DFT results

Compound; Symmetry; Case; Functional; Result; expt.
NaClO3; P213; -; the Bethe-Salpeter equation (on r²SCAN's bands); "lowest singlet exciton binding energy from the Bethe–Salpeter equation 3.252 eV; E(first bright exciton) − E(S_1) 0.000 meV; total oscillator strength of the first bright excitonic transition 0.17 per nm³; oscillator strength of the first bright exciton along its strongest polarization direction 0.2 per nm³; E(S_1) − E(T_1) 1023.1 meV"; -
Cs2Rb3Li2F7; I4/mmm; gap: HSE06; the Bethe-Salpeter equation (on r²SCAN's bands); "lowest singlet exciton binding energy from the Bethe–Salpeter equation 1.512 eV; E(S_1) − E(T_1) 175.9 meV"; -
CsPbBr3; Pmmn; -; the Bethe-Salpeter equation (on r²SCAN's bands); "lowest singlet exciton binding energy from the Bethe–Salpeter equation 0.671 eV; E(first bright exciton) − E(S_1) 0.000 meV; total oscillator strength of the first bright excitonic transition 1.59 per nm³; oscillator strength of the first bright exciton along its strongest polarization direction 4.8 per nm³; E(S_1) − E(T_1) 262.1 meV"; CsPbBr3 (Pnma): exciton binding energy 37 meV, or 0.037 eV
Nb2Br7F3; C2; gap: G0W0; the Bethe-Salpeter equation (on r²SCAN's bands); "lowest singlet exciton binding energy from the Bethe–Salpeter equation 1.352 eV; E(first bright exciton) − E(S_1) 154 meV; energy of the first non-dark singlet exciton relative to the lowest singlet 0.000 meV; total oscillator strength of the first bright excitonic transition 0.12 per nm³; oscillator strength of the first bright exciton along its strongest polarization direction 0.4 per nm³; E(S_1) − E(T_1) 421.4 meV"; -